- SnAlPt5 (P4/mmm), neutral interstitial Pt, 28-atom simulation cell, with respect to the elemental phases: PBEsol+SOC formation energy 0.1 eV
- Ga6N5Sb (Pm), neutral Ga vacancy (site 3 of 6), 24-atom simulation cell, with respect to the elemental phases: HSE06 (remark: doubtful: it includes the strain energy of another functional's geometry) formation energy -0.4 eV
- Ti3Ru2Au (P4/mmm), neutral Au vacancy, 24-atom cell, from the pure elements: TM (remark: doubtful: it includes the strain energy of another functional's geometry) formation energy 2.1 eV
- In3Sc4YN8 (C2/m), neutral N vacancy (next to 2 In, 2 Sc and 2 Y), 32-atom simulation cell, with respect to the elemental phases: r2SCAN formation energy 2.8 eV
- Al5In2P2As5 (Cm), neutral Al vacancy (site 1 of 5), 42-atom simulation cell, with respect to the elemental phases: LDA (remark: doubtful: it includes the strain energy of another functional's geometry) formation energy 4.3 eV
- HfGe2SiO8 (C2/m), neutral Ge vacancy, 24-atom simulation cell, with respect to the elemental phases: r2SCAN+rVV10 (remark: doubtful: it includes the strain energy of another functional's geometry) formation energy 11.2 eV
- W3NbS4Se4 (P-6m2), neutral S vacancy (next to 3 W), 36-atom simulation cell, with respect to the elemental phases: r2SCAN+rVV10 formation energy 3.8 eV
- InSbTe2 (P4/mmm), neutral Sb on the In site, 32-atom simulation cell, with respect to the elemental phases: HSE06 (remark: doubtful: it includes the strain energy of another functional's geometry) formation energy 0.9 eV
- SnGaBiTe (R3m), neutral Ga on the Bi site, 28-atom simulation cell, with respect to the elemental phases: r2SCAN+D3(BJ) formation energy 0.6 eV
- GaIn7As6Sb2 (Pm), neutral O in an interstitial position, 32-atom simulation cell, with respect to the elemental phases: r2SCAN formation energy -1.2 eV
- Cu2K3O4 (Cmcm), neutral K vacancy (6-fold site), 36-atom simulation cell, with respect to the elemental phases: HSE06 formation energy 2.2 eV
- PtCu3La2Ge4 (P-4m2), neutral La vacancy, 30-atom simulation cell, with respect to the elemental phases: HSE06 (remark: doubtful: it includes the strain energy of another functional's geometry) formation energy 5.1 eV
- Ni3Co3Si4 (Pmm2), neutral Si vacancy (site 2 of 4), 30-atom simulation cell, with respect to the elemental phases: PET-OMat-S (machine-learned potential) formation energy 2.4 eV
- La4As2SbBi (P2/m), neutral La vacancy (next to 3 As, 2 Bi and 1 Sb), 32-atom cell, from the pure elements: r2SCAN formation energy 6.1 eV
- Rh2RuTa (P4/mmm), neutral Rh on the Ta site, 32-atom simulation cell, with respect to the elemental phases: HSE06 (remark: doubtful: it includes the strain energy of another functional's geometry) formation energy 3.6 eV
- C14 Laves phase V2Ta, neutral Ta vacancy, in the tantalum-rich limit, using a cell of 36 atoms: r2SCAN+SOC formation energy 6.5 eV
- Zn2Au10Sr (P-1), neutral Zn on the Au site (14-fold site), 26-atom simulation cell, with respect to the elemental phases: r2SCAN formation energy 0.0 eV
- YbCo2 (Fd-3m), neutral Co-on-Yb antisite, 24-atom cell, Co-rich: r2SCAN (remark: doubtful: it includes the strain energy of another functional's geometry) formation energy 0.7 eV
- Ga7InAs2Sb6 (P1), neutral Ga vacancy (site 6 of 7), 32-atom simulation cell, with respect to the elemental phases: r2SCAN+SOC (remark: doubtful: it includes the strain energy of another functional's geometry) formation energy 2.7 eV
- Co2La2GeSi (P4mm), neutral Co vacancy, 24-atom simulation cell, with respect to the elemental phases: SevenNet-0 (machine-learned potential) formation energy 1.0 eV
- AlCoTaLi (F-43m), neutral Li on the Ta site, 32-atom simulation cell, with respect to the elemental phases: rev-vdW-DF2 (remark: doubtful) formation energy 1.7 eV
- WNbTa2S8 (Pmm2), neutral Ta vacancy (site 2 of 2), 24-atom simulation cell, with respect to the elemental phases: MS-B86bl (remark: doubtful: it includes the strain energy of another functional's geometry) formation energy 5.5 eV
- Ag8SeTe3 (P1), neutral Ag vacancy (next to 3 Ag and 3 Te), 24-atom cell, from the pure elements: HSE06 (remark: doubtful: it includes the strain energy of another functional's geometry) formation energy 0.7 eV
- Al2GaInP4 (R3m), neutral P vacancy (next to 1 Al and 3 In), 32-atom simulation cell, with respect to the elemental phases: PBEsol formation energy 2.2 eV
- Ta2CaBaO6 (P4/mmm), neutral Ta vacancy, 40-atom simulation cell, with respect to the elemental phases: r2SCAN formation energy -0.8 eV
- ZnCdGeO4 (I2_12_12_1), neutral interstitial Ge, 28-atom simulation cell, with respect to the elemental phases: MACE-MPA-0 (machine-learned potential) formation energy 2.7 eV
- Ga2AgAu4La (R-3m), neutral interstitial La, 32-atom simulation cell, with respect to the elemental phases: r2SCAN+D3(BJ) (remark: doubtful) formation energy 1.4 eV
- AgAlO2 (I-42d), neutral Ag interstitial, 32-atom cell, from the pure elements: MACE-MPA-0 (machine-learned potential) formation energy 2.7 eV
- VMoW2Te8 (P3m1), neutral vanadium on the W site (site 1 of 2), 36-atom simulation cell, with respect to the elemental phases: PET-OMat-S (machine-learned potential) (remark: doubtful: it includes the strain energy of another functional's geometry) formation energy -0.7 eV
- HfY5N6 (C2/m), neutral Y vacancy (site 3 of 3), 36-atom simulation cell, with respect to the elemental phases: HSE06 (remark: doubtful: it includes the strain energy of another functional's geometry) formation energy 5.1 eV
- RbMgBi (P4/nmm), neutral Mg vacancy, 24-atom cell, from the pure elements: r2SCAN+rVV10 (remark: doubtful: it includes the strain energy of another functional's geometry) formation energy 2.3 eV
- TaSe4 (C2/c), neutral Ar in an interstitial position, in the selenium-rich limit, using a cell of 30 atoms: r2SCAN+SOC (remark: doubtful: it includes the strain energy of another functional's geometry) formation energy 2.0 eV